When the reaction AlH3Br* → AlH3* + Br* on Al-terminated γ-TiAl(110) is calculated with RPBE//rev-vdW-DF2 (remark: a bond is so stretched that an adsorbate may be little more than its pieces), the forward activation barrier from the adsorbed reactant is 0.66 eV.